DFT results

Sc₃Zr in P6₃/mmc, No. 194 by DFT-LDA => density of states within about 0.2 eV of the Fermi energy 1.902 states/eV per atom
TaIr5 in Cmmm, (010) surface, 5.8 Å film by vdW-DF-cx => density of states within about 0.2 eV of the Fermi energy 0.948 states/eV per atom
L21 ScNi₂Al (1 1 0) surface, 4.2 Å slab by hybrid DFT (HSE06) (remark: doubtful) => density of states within about 0.2 eV of the Fermi energy 0.461 states/eV per atom
Au5Zn2Al2 in C2/m, (010) surface, 8.7 Å film by GAM => density of states within about 0.2 eV of the Fermi energy 0.338 states/eV per atom
Zr₄Zn₃Al (1 1 0) surface in P4/mmm, No. 123, 8.6 Å slab by DFT (r2SCAN) => density of states within about 0.2 eV of the Fermi energy 0.886 states/eV per atom
HfNb₅C₄ (1 0 0) surface in C2/m, No. 12, 19.9 Å slab by mBEEF => density of states within about 0.2 eV of the Fermi energy 0.494 states/eV per atom
Heusler Co₂MnGa (1 1 0) surface, 4.0 Å slab by DFT (r2SCAN) => density of states within about 0.2 eV of the Fermi energy 0.823 states/eV per atom, degree of spin polarisation around EF -46.68 %, highest spin magnetic moment among all atomic sites 3.706 μB
VCoNi₂Si₅ in Imm2, No. 44 by DFT-LDA => density of states within about 0.2 eV of the Fermi energy 0.376 states/eV per atom
BaPtIn₃ (1 0 0) surface in P4/nmm, No. 129, 7.2 Å slab by r2SCAN+SOC => density of states within about 0.2 eV of the Fermi energy 0.666 states/eV per atom
BaRhIn₂, (001) surface slab, ~8 Å thick, outermost In replaced by Al by DFT-LDA => density of states within about 0.2 eV of the Fermi energy 0.414 states/eV per atom
Pt4Cu5 in I4/mmm by DFT (PBEsol) => density of states within about 0.2 eV of the Fermi energy 0.744 states/eV per atom, GH 69.72 GPa, E_Hill 189.2 GPa, elastic tensor component C11 339.7 GPa, elastic tensor component C12 127.5 GPa, elastic tensor component C13 191.5 GPa
Hf₂CN (1 1 0) surface in P4/nmm, No. 129, 11.4 Å slab by AM05 => density of states within about 0.2 eV of the Fermi energy 0.189 states/eV per atom